1. (101)-oriented α-cristobalite SiO2 with a single-silanol surface concentration of 4.9 × 10¹⁴ cm⁻², Ru atom (in a molecule with no bond to the surface; bonded to 10 C) of intact adsorbed RuCp2, coverage = 0.61/nm2: r2SCAN ΔSCF on r2SCAN+rVV10 geometries (remark: not checked against measurements; less sure for a transition metal in a compound) core-level Ru 3d5/2 binding-energy shift (relative to Ru bonded to 10 C in gaseous RuCp2) 0.18 eV, initial-state part of the Ru 3d5/2 shift (relative to Ru bonded to 10 C in gaseous RuCp2) 0.81 eV, final-state (screening) part of the Ru 3d5/2 shift (relative to Ru bonded to 10 C in gaseous RuCp2) -0.63 eV
2. WOCl4 adsorbed on bare TiN(100), coverage 0.86 per nm², intact: vdW-DF2 length of the shortest adsorbate-to-surface O-Ti bond 2.10 angstrom
3. single gas-phase pair of neutral Mg and Cs atoms, lowest electronic state found, unrestricted calculation: scalar-relativistic r2SCAN net number of unpaired spins at a separation of 2.2 Å 1, net number of unpaired spins at a separation of 2.4 Å 1, net number of unpaired spins at a separation of 2.6 Å 1, net number of unpaired spins at a separation of 2.8 Å 1, net number of unpaired spins at a separation of 3 Å 1, net number of unpaired spins at a separation of 3.25 Å 1
4. gaseous SiO2, name: silicon dioxide: B2GP-PLYP-D3(BJ)//ωB97X-D3(BJ) (remark: spin-contaminated) VIE 12.92 eV
5. Si-site vacancy at the Sc/Si-terminated surface of the CrB-type ScSi(010) slab, unreconstructed surface, lowest-energy termination: r²SCAN (remark: not checked against measurements; uses lower magnetic states in which it wasn't relaxed) effective formation energy for the stoichiometric composition of the bulk at 300 °C, relative to that bulk 1.83 eV
6. Σ41 (443)[1-10] symmetric tilt grain boundary in CsCl-type NiAl: LAK + Landauer transport (remark: the same calculation in r2SCAN missed its lab check on pure metals' clean boundaries) AR 0.785 fΩ m², R̄ 45.7 %, areal Landauer conductance 0.5822 ×10¹⁵ S/m²
7. substitutional N on the O site in amorphous In-Zn-O (In:Zn = 5:1), average over sites: HISS (remark: a learned potential made the glass; not checked against measurements, and a related check on crystals missed) E_CBM - E(+1/-1) 0.50 eV, E(+1/-1) - E_VBM 2.28 eV
8. polar orthorhombic (Pca21) Hf0.5Zr0.5O2 with Y on 3.12% of the cation sites, Ga on 3.12% of the cation sites and compensating vacancies on 1.56% of the O sites, stress-free, one quasi-random Hf15Zr15YGaO63 cell, uniform polarization reversal with oxygen crossing the cation planes, through Pbcm: r2SCAN+rVV10 anion switching displacement relative to the cations (mean) 0.719 angstrom, Z* of an anion averaged over its travel -2.02 e